Computed values

- SiGe (Pm, #6), point defect Va_Ge[0] (site 3 of 4), 32-atom host supercell, Ge-rich regime: optB88-vdW (remark: doubtful: it includes the strain energy of another functional's geometry) formation energy 2.16 eV
- cobaltosic oxide (Fd-3m, #227), point defect N_i[0], 28-atom host supercell, Co-rich regime: GGA-PBE formation energy 3.64 eV
- CuRh2Se4 (I4_1/amd, #141), point defect Va_Cu[0], relative to the pure elements, supercell of 28 atoms: r²SCAN formation energy 0.94 eV
- K2Ag2SeTe (P4mm, #99), point defect Ag_i[0], relative to the pure elements, supercell of 24 atoms: GGA-PBEsol formation energy 1.72 eV
- double perovskite caesium silver antimony chloride, point defect Va_Cs[0], relative to the pure elements, supercell of 30 atoms: WC (remark: doubtful: it includes the strain energy of another functional's geometry) formation energy 4.81 eV
- SiGe5N8 (Pm, #6), point defect Va_Ge[0] (site 2 of 5), relative to the pure elements, supercell of 28 atoms: DFT-LDA (remark: doubtful: it includes the strain energy of another functional's geometry) formation energy 9.93 eV
- SnSi3 (R3m, #160), point defect Va_Sn[0], 28-atom host supercell, Sn-rich regime: GGA-PBEsol formation energy 2.27 eV
- Ga4TeSeS2 (P3m1, #156), point defect Va_Ga[0] (site 3 of 4), relative to the pure elements, supercell of 32 atoms: PBE+D3(BJ) (remark: doubtful) formation energy 2.90 eV
- silicon(IV) oxide (Ima2, #46), point defect Va_O[0] (site 3 of 3), 48-atom host supercell, O-rich regime: GGA-PBEsol formation energy 5.28 eV
- ilmenite TiFeO3 (R-3), neutral Fe interstitial, 40-atom cell, from the pure elements: r²SCAN (remark: doubtful: it includes the strain energy of another functional's geometry) formation energy 2.96 eV
- aluminium nitride, point defect Va_N[0], 36-atom host supercell, N-rich regime: GGA-PBE (remark: doubtful: it includes the strain energy of another functional's geometry) formation energy 6.30 eV
- orthorhombic stannous sulfide (Pnma, #62), point defect H_i[0], 32-atom host supercell, S-rich regime: rVV10 formation energy 1.13 eV